First-principles data

| compound | space group | case | theory | remark | result |
|---|---|---|---|---|---|
| brannerite-type zinc metavanadate | C2/m | Vac_{V} defect | r2SCAN with HSE06 band edges | further charges may be stable | donor level (+1/0) above E_v 1.27 eV; donor level (+1/0) below E_c 2.55 eV; acceptor level (0/−1) above E_v 1.45 eV; acceptor level (0/−1) below E_c 2.37 eV; transition level (−1/−5) above E_v 2.51 eV; transition level (−1/−5) below E_c 1.31 eV |
| Ag3SbSe4 | Pmn21 | Ag vacancy, site 4b at 0.2 0.28 0.37 | r2SCAN+rVV10 with HSE06 band edges | - | acceptor level (0/−1) above E_v 0.05 eV; acceptor level (0/−1) below E_c 0.83 eV |
| CsBrF | I4/mmm | (101) surface, Cs termination above F | r2SCAN+rVV10 | - | surface relaxation Δz of the outer Cs atoms (relative to the slab center, outward positive) -0.23 Å |
| calcium peroxide | C2/c | S_{O} defect | r2SCAN with HSE06 band edges | further charges may be stable | unpaired-electron count n_unp at a net charge of +2 0.00; unpaired-electron count n_unp at a net charge of +1 1; unpaired-electron count n_unp at a net charge of 0 0.00 |